At the RPBE level, interstitial C at the Σ3 (112)[1-10] symmetric tilt grain boundary in L12 Al3Sc (0.61 solute atoms per nm²) (remark: not checked against measurements) shows a lowest segregation energy relative to the same kind of site in bulk Al3Sc (negative if bound) of -0.68 eV.